DFT results

Mg2AgAlTe4 (space group No. 121) was studied in evGW@r2SCAN, where its computed energy gap equals 3.3 eV. Ga3AlTeSe3 (space group P3m1) (at 4 GPa) was studied in HSE06+D3, where its computed energy gap equals 1.1 eV. Within r2SCAN meta-GGA, AlGaP2Te4Se4 (space group No. 1) is found to have a computed energy gap of 0.9 eV. Ru2Co4PtGeSi4 (space group No. 107) was studied in MS1, where its computed energy gap equals 0.0 eV. Na2H4InO4Cl (space group No. 129) was studied in GW (G0W0 from r2SCAN), where its computed energy gap equals 6.3 eV. Pd4In2SnSb (space group No. 6) was studied in r2SCAN meta-GGA, where its computed energy gap equals 0.0 eV. Within r2SCAN meta-GGA, In4Al2SbAs5 (space group No. 156) is found to have a computed energy gap of 0.0 eV. Sr2AgBi (space group Fm-3m) was studied in HSE06 hybrid DFT, where its computed energy gap equals 0.0 eV. Within r2SCAN meta-GGA, CsCl-type cesium bromide (space group No. 221) (-0.8% biaxial strain in the (110) plane) is found to have a computed energy gap of 5.2 eV. Measurements on unstrained CsBr (CsCl type, Pm-3m) find a band gap of 7.3 eV (mostly low-temperature values). Within mTASK, MgSc2Se2S2 (space group No. 5) is found to have a computed energy gap of 3.6 eV. BaPdO3 (space group No. 194) was studied in HSE06 hybrid DFT, where its computed energy gap equals 3.3 eV. Within MS1, chalcopyrite copper gallium disulfide is found to have a computed energy gap of 1.2 eV. Experiment gives it a band gap of 2.4 eV. Within r2SCAN meta-GGA, Na2SnCl4 (space group No. 65) is found to have a computed energy gap of 3.3 eV. Al2TeSe (space group No. 187) was studied in PBEsol+D3(BJ), where its computed energy gap equals 0.9 eV. Within WC, Nb3CoNi2Si3 (space group No. 156) (+1% biaxial strain in the (0001) plane) is found to have a computed energy gap of 0.0 eV. WSnS3Se (space group No. 6) was studied in HSE06 hybrid DFT, where its computed energy gap equals 0.0 eV. Within HSE06 hybrid DFT, scheelite-type SrMoO4 (space group I41/a) is found to have a computed energy gap of 5.4 eV. Within GGA-PBEsol, Ti3Ni2Cu (space group No. 164) is found to have a computed energy gap of 0.0 eV. NbNO2F6 (space group No. 12) was studied in BEEF-vdW, where its computed energy gap equals 3.2 eV. Within HSE06 hybrid DFT, Ga4Sb3PS4 (space group No. 8) is found to have a computed energy gap of 0.9 eV. Within GFN1-xTB (tight binding), SnGe3Si10 (space group No. 160) is found to have a computed energy gap of 0.0 eV. Within vdW-DF-cx, Rb2MnFeC6N6 (space group No. 225) is found to have a computed energy gap of 1.8 eV. Within HSE06 hybrid DFT, TiFe4Ir (space group F-43m) (+2.4% uniaxial strain along [001]) (remark: doubtful) is found to have a computed energy gap of 0.0 eV. vanadium ditelluride (space group No. 186) (+2.25% biaxial strain in the (0001) plane, other dimensions held) was studied in r2SCAN+rVV10, where its computed energy gap equals 0.0 eV. Within HSE06 hybrid DFT, Rb2SI4 (space group I4/mmm) is found to have a computed energy gap of 2.6 eV. Within HISS, MgSn2O3 (space group P3m1) is found to have a computed energy gap of 2.2 eV. Within evGW0@r2SCAN, MgZn3STe3 (space group No. 38) (+2% uniaxial strain along [100], other dimensions held) is found to have a computed energy gap of 1.8 eV. BaCaGeS4 (space group No. 11) (-3% uniaxial strain along [100], other dimensions held) was studied in HSE06 hybrid DFT, where its computed energy gap equals 3.6 eV. GeBr4 (space group I-42m) (at 4.5 GPa) was studied in RS-DDH, where its computed energy gap equals 4.4 eV. MgPb3S2Se2 (space group No. 166) was studied in r2SCAN meta-GGA, where its computed energy gap equals 0.5 eV. Nb2CrMn3Co6 (space group No. 12) was studied in HSE06 hybrid DFT, where its computed energy gap equals 0.0 eV. In2Ga2AlSb5 (space group No. 20) was studied in MN12-SX, where its computed energy gap equals 0.5 eV.